DFT results

Task: estimate the PBEsol on HSE06 geometries result for N on O's site in α-quartz SiO2 (P3221) (charge 0, spin 1/2, about C1 symmetry, nucleus: O with 2 Si at 1.61 Å, 2.69 Å from the atom with the most spin, the lower in isotropic coupling's size of 2 such).
Answer: ¹⁷O isotropic hyperfine coupling constant -2.59 MHz, b(¹⁷O) in A∥ = a + 2b -1.50 MHz, oxygen-17 quadrupole coupling constant (QCC) -5.02 MHz and net unpaired spin inside the atomic Voronoi polyhedron 0.008 electrons